First-principles data

According to HSE06+D3(BJ), monoclinic FeNb2S6 (space group Cm, #8) (Cm-ordered, unlike-pair fraction 56%) (remark: doubtful: it includes the strain energy of another functional's geometry) has a ΔHf of -0.9 eV/atom.

According to r2SCAN+rVV10, Sn5Se7 (space group P-3m1) has an average volume per atom of 26 Å3/atom.